First-principles data

[binary-encounter-Bethe (BEB) theory on Hartree-Fock orbitals with an ωB97M-V threshold] gaseous LaCl3(PH3), name: trichloro(phosphine)lanthanum (remark: not checked against measurements; Hartree-Fock's electronic state may differ from DFT's): total electron ionization (EI) cross-section maximum = 19.2 Å², position of the maximum in the electron ionisation cross-section = 66 eV
[binary-encounter-Bethe (BEB) theory on Hartree-Fock orbitals with an ωB97M-V threshold] gaseous Hf(NMe2)(OH)3, name: (dimethylamido)trihydroxohafnium (remark: not checked against measurements; Hartree-Fock's electronic state may differ from DFT's): total electron ionization (EI) cross-section maximum = 17.0 Å², position of the maximum in the electron ionisation cross-section = 84 eV
[binary-encounter-Bethe (BEB) theory on Hartree-Fock orbitals with an ωB97M-V threshold] gaseous RhI4, name: rhodium tetraiodide (remark: not checked against measurements; its ionization threshold is unsure; Hartree-Fock's electronic state may differ from DFT's): total electron ionization (EI) cross-section maximum = 23.7 Å², position of the maximum in the electron ionisation cross-section = 58 eV
[binary-encounter-Bethe (BEB) theory on Hartree-Fock orbitals with an ωB97M-V threshold] gaseous ZnMe(SiCl3), name: methyl(trichlorosilyl)zinc (remark: not checked against measurements): total electron ionization (EI) cross-section maximum = 17.4 Å², position of the maximum in the electron ionisation cross-section = 72 eV
[binary-encounter-Bethe (BEB) theory on Hartree-Fock orbitals with an ωB97M-V threshold] gaseous OsO3F2, name: difluorotrioxoosmium (remark: not checked against measurements; its ionization threshold is unsure; Hartree-Fock's electronic state may differ from DFT's): total electron ionization (EI) cross-section maximum = 8.66 Å², position of the maximum in the electron ionisation cross-section = 116 eV
[binary-encounter-Bethe (BEB) theory on Hartree-Fock orbitals with an ωB97M-V threshold] gaseous SiCl2(NMe2), name: dichloro(dimethylamido)silicon (remark: not checked against measurements): total electron ionization (EI) cross-section maximum = 16.3 Å², position of the maximum in the electron ionisation cross-section = 72 eV
[binary-encounter-Bethe (BEB) theory on Hartree-Fock orbitals with an ωB97M-V threshold] gaseous P(NMe2)3, name: tris(dimethylamino)phosphine (remark: not checked against measurements): total electron ionization (EI) cross-section maximum = 26.4 Å², position of the maximum in the electron ionisation cross-section = 75 eV
[binary-encounter-Bethe (BEB) theory on Hartree-Fock orbitals with an ωB97M-V threshold] gaseous Al(CH2Ph)Cl2, name: (benzyl)dichloroaluminium (remark: not checked against measurements): total electron ionization (EI) cross-section maximum = 23.2 Å², position of the maximum in the electron ionisation cross-section = 72 eV
[binary-encounter-Bethe (BEB) theory on Hartree-Fock orbitals with an ωB97M-V threshold] gaseous AlHBr, name: bromohydridoaluminium (remark: not checked against measurements): total electron ionization (EI) cross-section maximum = 8.03 Å², position of the maximum in the electron ionisation cross-section = 54 eV
[binary-encounter-Bethe (BEB) theory on Hartree-Fock orbitals with an ωB97M-V threshold] gaseous MgCp(SMe), name: (cyclopentadienyl)(methanethiolato)magnesium (remark: not checked against measurements): total electron ionization (EI) cross-section maximum = 20.2 Å², position of the maximum in the electron ionisation cross-section = 66 eV
[binary-encounter-Bethe (BEB) theory on Hartree-Fock orbitals with an ωB97M-V threshold] gaseous RhOBr2, name: dibromooxorhodium (remark: not checked against measurements; Hartree-Fock's electronic state may differ from DFT's): total electron ionization (EI) cross-section maximum = 12.6 Å², position of the maximum in the electron ionisation cross-section = 74 eV
[binary-encounter-Bethe (BEB) theory on Hartree-Fock orbitals with an ωB97M-V threshold] gaseous (COF)2, name: oxalyl fluoride: total electron ionization (EI) cross-section maximum = 6.78 Å²
[binary-encounter-Bethe (BEB) theory on Hartree-Fock orbitals with an ωB97M-V threshold] gaseous ZnCl(OiPr), name: chloro(isopropoxo)zinc (remark: not checked against measurements): total electron ionization (EI) cross-section maximum = 14.7 Å², position of the maximum in the electron ionisation cross-section = 82 eV
[binary-encounter-Bethe (BEB) theory on Hartree-Fock orbitals with an ωB97M-V threshold] gaseous Ir(acac)(CO)2, name: (acetylacetonato)dicarbonyliridium (remark: not checked against measurements; Hartree-Fock's electronic state may differ from DFT's): total electron ionization (EI) cross-section maximum = 24.0 Å², position of the maximum in the electron ionisation cross-section = 86 eV
[binary-encounter-Bethe (BEB) theory on Hartree-Fock orbitals with an ωB97M-V threshold] gaseous MoCl4(NCMe)2, name: bis(acetonitrile)tetrachloromolybdenum (remark: not checked against measurements; its ionization threshold is unsure; Hartree-Fock's electronic state may differ from DFT's): total electron ionization (EI) cross-section maximum = 29.8 Å², position of the maximum in the electron ionisation cross-section = 72 eV
[binary-encounter-Bethe (BEB) theory on Hartree-Fock orbitals with an ωB97M-V threshold] gaseous ZnMe2(OMe2), name: (dimethyl ether)dimethylzinc (remark: not checked against measurements): total electron ionization (EI) cross-section maximum = 16.2 Å², position of the maximum in the electron ionisation cross-section = 80 eV
[binary-encounter-Bethe (BEB) theory on Hartree-Fock orbitals with an ωB97M-V threshold] gaseous PtCl4, name: platinum tetrachloride (remark: not checked against measurements; Hartree-Fock's electronic state may differ from DFT's): total electron ionization (EI) cross-section maximum = 16.3 Å², position of the maximum in the electron ionisation cross-section = 76 eV
[binary-encounter-Bethe (BEB) theory on Hartree-Fock orbitals with an ωB97M-V threshold] gaseous Ru(OMe)3, name: trimethoxoruthenium (remark: not checked against measurements; its ionization threshold is unsure; Hartree-Fock's electronic state may differ from DFT's): total electron ionization (EI) cross-section maximum = 17.3 Å², position of the maximum in the electron ionisation cross-section = 87 eV
[binary-encounter-Bethe (BEB) theory on Hartree-Fock orbitals with an ωB97M-V threshold] gaseous W(CO)(PH3), name: carbonyl(phosphine)tungsten (remark: not checked against measurements; Hartree-Fock's electronic state may differ from DFT's): total electron ionization (EI) cross-section maximum = 14.3 Å², position of the maximum in the electron ionisation cross-section = 66 eV
[binary-encounter-Bethe (BEB) theory on Hartree-Fock orbitals with an ωB97M-V threshold] gaseous Ru(allyl)(CO)2, name: (allyl)dicarbonylruthenium (remark: not checked against measurements; Hartree-Fock's electronic state may differ from DFT's): total electron ionization (EI) cross-section maximum = 17.6 Å², position of the maximum in the electron ionisation cross-section = 82 eV
[binary-encounter-Bethe (BEB) theory on Hartree-Fock orbitals with an ωB97M-V threshold] gaseous SiCl3(NSi2H6), name: trichloro(disilylamino)silane (remark: not checked against measurements): total electron ionization (EI) cross-section maximum = 20.5 Å², position of the maximum in the electron ionisation cross-section = 70 eV
[binary-encounter-Bethe (BEB) theory on Hartree-Fock orbitals with an ωB97M-V threshold] gaseous HfCpMe2, name: (cyclopentadienyl)dimethylhafnium (remark: not checked against measurements; Hartree-Fock's electronic state may differ from DFT's): total electron ionization (EI) cross-section maximum = 21.9 Å², position of the maximum in the electron ionisation cross-section = 70 eV
[binary-encounter-Bethe (BEB) theory on Hartree-Fock orbitals with an ωB97M-V threshold] gaseous POF3, name: phosphoryl fluoride (remark: not checked against measurements): total electron ionization (EI) cross-section maximum = 6.12 Å², position of the maximum in the electron ionisation cross-section = 117 eV
[binary-encounter-Bethe (BEB) theory on Hartree-Fock orbitals with an ωB97M-V threshold] gaseous CF2BrI, name: bromodifluoroiodomethane (remark: not checked against measurements): total electron ionization (EI) cross-section maximum = 11.4 Å², position of the maximum in the electron ionisation cross-section = 74 eV
[binary-encounter-Bethe (BEB) theory on Hartree-Fock orbitals with an ωB97M-V threshold] gaseous WSCl, name: chlorosulfidotungsten (remark: not checked against measurements; Hartree-Fock's electronic state may differ from DFT's): total electron ionization (EI) cross-section maximum = 11.4 Å², position of the maximum in the electron ionisation cross-section = 66 eV
[binary-encounter-Bethe (BEB) theory on Hartree-Fock orbitals with an ωB97M-V threshold] gaseous HNCO, name: isocyanic acid: total electron ionization (EI) cross-section maximum = 4.54 Å²
[binary-encounter-Bethe (BEB) theory on Hartree-Fock orbitals with an ωB97M-V threshold] gaseous GaBrI, name: bromoiodogallium (remark: not checked against measurements): total electron ionization (EI) cross-section maximum = 12.1 Å², position of the maximum in the electron ionisation cross-section = 58 eV
[binary-encounter-Bethe (BEB) theory on Hartree-Fock orbitals with an ωB97M-V threshold] gaseous Sn(O)Me, name: methyloxotin (remark: not checked against measurements; its ionization threshold is unsure): total electron ionization (EI) cross-section maximum = 8.12 Å², position of the maximum in the electron ionisation cross-section = 68 eV
[binary-encounter-Bethe (BEB) theory on Hartree-Fock orbitals with an ωB97M-V threshold] gaseous Ga(OiPr), name: isopropoxogallium (remark: not checked against measurements): total electron ionization (EI) cross-section maximum = 12.4 Å², position of the maximum in the electron ionisation cross-section = 78 eV
[binary-encounter-Bethe (BEB) theory on Hartree-Fock orbitals with an ωB97M-V threshold] gaseous TiCl3(OH), name: trichloro(hydroxo)titanium (remark: not checked against measurements; Hartree-Fock's electronic state may differ from DFT's): total electron ionization (EI) cross-section maximum = 13.3 Å², position of the maximum in the electron ionisation cross-section = 77 eV
[binary-encounter-Bethe (BEB) theory on Hartree-Fock orbitals with an ωB97M-V threshold] gaseous Mo(PF3)4, name: tetrakis(trifluorophosphine)molybdenum (remark: not checked against measurements; Hartree-Fock's electronic state may differ from DFT's): total electron ionization (EI) cross-section maximum = 24.5 Å², position of the maximum in the electron ionisation cross-section = 107 eV
[binary-encounter-Bethe (BEB) theory on Hartree-Fock orbitals with an ωB97M-V threshold] gaseous OsI2, name: osmium diiodide (remark: not checked against measurements; its ionization threshold is unsure; Hartree-Fock's electronic state may differ from DFT's): total electron ionization (EI) cross-section maximum = 15.0 Å², position of the maximum in the electron ionisation cross-section = 58 eV